Calculated properties

With r2SCAN+rVV10, we obtain for amorphous 83.5Ta2O5–16.5HfO2 (mol%) (remark: a learned potential made the glass) a Cahill–Pohl κ_min at room temperature of 0.77 W/mK, a Cahill–Pohl κ_min in the high-temperature limit of 0.83 W/mK, a P-wave velocity VP of 4.08 km s⁻¹ and a shear sound velocity of 2.27 km s⁻¹. With r2SCAN+rVV10, we obtain for amorphous Si0.72Y0.28O0.572N0.858 (remark: a learned potential made the glass) a Cahill–Pohl κ_min at room temperature of 1.3 W/mK, a Cahill–Pohl κ_min in the high-temperature limit of 1.6 W/mK, a P-wave velocity VP of 7.26 km s⁻¹ and a shear sound velocity of 4.02 km s⁻¹.